Computed values

## amorphous ternary oxide containing indium and gallium in a mole ratio of 1 to 1, O atom (neighbours In at 2.07 Å (which has 5 O), In at 2.07 Å (6 O), In at 2.08 Å (6 O)), defect-free, quenched sample 2, 1 eV broadening, energy scale calibrated to ZnO's measured peak
r2SCAN with half a core hole results
remark: not checked against measurements; a learned potential made the glass
maximum cross-section σ_max of the 1st of 2 O K-edge absorption peaks: 1.03 Mb
σ_abs at O K-edge peak 2 of 2: 1.19 Mb